DFT results

- GaCl<sub>3</sub> adsorbed on Ru(0001) bearing a monolayer H overlayer in fcc hollows, coverage 0.99 per nm², intact: rev-vdW-DF2 min. d(Ga–Ru), adsorbate Ga to surface Ru 2.78 Å